With r2SCAN+rVV10, we obtain for Pnma Ir2Si(001) on Pnma Ca2GeO4(010) (remark: this method failed a lab check: work of separation) a work of separation of 1.22 J m-2. With r2SCAN+rVV10, we obtain for cubic TbZn (100) on a cubic SrO (100) substrate (remark: this method failed a lab check: work of separation) a work of separation of 1.60 J m-2. With r2SCAN+rVV10, we obtain for cubic SrN2O6 (110) on an orthorhombic Sr2Ta2O7 (010) substrate a work of separation of 0.503 J m-2, a shortest interatomic distance across the interface of 2.48 Å and a dipole potential step across the interface of 0.123 eV. With r2SCAN+rVV10, we obtain for cubic SrTiO3 (110) on an orthorhombic BaTiO3 (010) substrate, lattice match 2 a work of separation of 2.82 J m-2, a shortest interatomic distance across the interface of 2.08 Å and a dipole potential step across the interface of 0.0607 eV. With r2SCAN+rVV10, we obtain for P-31m Li2ZrF6(10-10) on R-3c AlF3(01-12) a work of separation of 0.834 J m-2, a shortest interatomic distance across the interface of 1.85 Å and a dipole potential step across the interface of -3.01 eV. With r2SCAN+rVV10, we obtain for cubic AlAs (110) on a cubic HfO2 (110) substrate a work of separation of 1.33 J m-2, a shortest interatomic distance across the interface of 1.73 Å and a dipole potential step across the interface of 2.43 eV. With r2SCAN+rVV10, we obtain for Fm-3m Rb2O(111) on P63/mmc Na3P(0001) a work of separation of 0.721 J m-2, a shortest interatomic distance across the interface of 2.36 Å and a dipole potential step across the interface of -1.88 eV. With r2SCAN+rVV10, we obtain for hexagonal BeO (0001)A on a rhombohedral CaSnO3 (0001) substrate a work of separation of 2.65 J m-2, a shortest interatomic distance across the interface of 1.82 Å and a dipole potential step across the interface of 4.05 eV. With r2SCAN+rVV10, we obtain for cubic Cs2TeCl6 (110) on a cubic BN (110) substrate a work of separation of 0.231 J m-2, a shortest interatomic distance across the interface of 2.35 Å and a dipole potential step across the interface of -0.526 eV. Calculations on cubic CaF2 (110) on an orthorhombic LaGaO3 (001) substrate with r2SCAN+rVV10 yield a work of separation of 1.13 J m-2, a shortest interatomic distance across the interface of 2.10 Å and a dipole potential step across the interface of -2.17 eV. Calculations on Fm-3m LiI(100) on I-42m Cu2CdSnTe4(001) with r2SCAN+rVV10 yield a work of separation of 0.387 J m-2, a shortest interatomic distance across the interface of 2.82 Å and a dipole potential step across the interface of -0.389 eV. Calculations on hexagonal AlN (11-20) on a cubic BeS (110) substrate with r2SCAN+rVV10 yield a work of separation of 0.828 J m-2, a shortest interatomic distance across the interface of 1.61 Å and a dipole potential step across the interface of -1.76 eV. With r2SCAN+rVV10, we obtain for tetragonal In (110) on a tetragonal MgSb2O6 (100) substrate, lattice match 2 (remark: this method failed a lab check: work of separation) a work of separation of 1.19 J m-2. With r2SCAN+rVV10, we obtain for cubic SrTiO3 (100) on an orthorhombic Bi2TeO5 (100) substrate a work of separation of 1.27 J m-2, a shortest interatomic distance across the interface of 2.09 Å and a dipole potential step across the interface of 0.606 eV. Calculations on cubic LiZnN (110) on a cubic Sc2O3 (110) substrate with r2SCAN+rVV10 yield a work of separation of 2.46 J m-2, a shortest interatomic distance across the interface of 1.88 Å and a dipole potential step across the interface of 0.379 eV. Calculations on hexagonal Mg (10-10) on a hexagonal MgB2 (10-11) substrate, lattice match 3 with r2SCAN+rVV10 yield a work of separation of 1.62 J m-2, a shortest interatomic distance across the interface of 2.34 Å and a work function difference (Mg minus MgB2) of 0.0555 eV. Calculations on tetragonal IrO2 (100) on a trigonal CaMg2N2 (0001) substrate with r2SCAN+rVV10 (remark: this method failed a lab check: work of separation) yield a work of separation of 2.08 J m-2. With r2SCAN+rVV10, we obtain for orthorhombic PdSe2 (001) on a rhombohedral BaTiO3 (11-20) substrate a work of separation of 0.406 J m-2, a shortest interatomic distance across the interface of 2.92 Å and a dipole potential step across the interface of -0.0858 eV. Calculations on P63mc BeO(10-10) on Fm-3m LiI(110), fit 4 with r2SCAN+rVV10 yield a work of separation of 0.707 J m-2, a shortest interatomic distance across the interface of 1.92 Å and a dipole potential step across the interface of -0.708 eV. With r2SCAN+rVV10, we obtain for hexagonal NiSb (10-11) on a hexagonal LaSeF (10-10) substrate (remark: this method failed a lab check: work of separation) a work of separation of 0.526 J m-2. Calculations on monoclinic InTaO4 (010) on a tetragonal CuBS2 (101) substrate with r2SCAN+rVV10 yield a work of separation of 0.976 J m-2, a shortest interatomic distance across the interface of 1.95 Å and a dipole potential step across the interface of -0.264 eV. With r2SCAN+rVV10, we obtain for tetragonal ZrO2 (101) on a rhombohedral Sb2Te2Se (0001) substrate a work of separation of 0.332 J m-2, a shortest interatomic distance across the interface of 3.16 Å and a dipole potential step across the interface of 0.0941 eV. With r2SCAN+rVV10, we obtain for Fm-3m LiF(100) on I4/mmm Ba2SnO4(001) a work of separation of 0.604 J m-2, a shortest interatomic distance across the interface of 1.95 Å and a dipole potential step across the interface of 1.09 eV. With r2SCAN+rVV10, we obtain for P63mc BeO(10-10) on Fm-3m MgO(100) a work of separation of 0.757 J m-2, a shortest interatomic distance across the interface of 1.69 Å and a dipole potential step across the interface of 0.999 eV. Calculations on cubic BaTe (100) on a rhombohedral RbDyO2 (0001) substrate with r2SCAN+rVV10 yield a work of separation of 0.157 J m-2, a shortest interatomic distance across the interface of 3.80 Å and a dipole potential step across the interface of 0.987 eV. Calculations on orthorhombic PtGe (001) on a cubic NaCl (100) substrate with r2SCAN+rVV10 (remark: this method failed a lab check: work of separation) yield a work of separation of 0.247 J m-2. Calculations on cubic Rh (111) on a rhombohedral Al2O3 (0001) substrate, lattice match 3 with r2SCAN+rVV10 (remark: this method failed a lab check: work of separation) yield a work of separation of 1.36 J m-2. With r2SCAN+rVV10, we obtain for Fm-3m TiC(100) on F-43m GaSb(100) (remark: this method failed a lab check: work of separation) a work of separation of 1.09 J m-2. With r2SCAN+rVV10, we obtain for cubic K2S (110) on a monoclinic As2Se3 (010) substrate a work of separation of 0.398 J m-2, a shortest interatomic distance across the interface of 2.32 Å and a dipole potential step across the interface of -1.61 eV. With r2SCAN+rVV10, we obtain for 2L-Nb3WSe8 (remark: this method failed a lab check: work of separation) a work of separation of 0.374 J m-2. Calculations on cubic CuI (110) on an orthorhombic PbZrO3 (100) substrate, lattice match 2 with r2SCAN+rVV10 yield a work of separation of 0.533 J m-2, a shortest interatomic distance across the interface of 1.94 Å and a dipole potential step across the interface of 0.555 eV. Calculations on monoclinic As2Te3 (201) on a cubic CsAu (110) substrate with r2SCAN+rVV10 yield a work of separation of 0.326 J m-2, a shortest interatomic distance across the interface of 2.93 Å and a dipole potential step across the interface of 0.869 eV.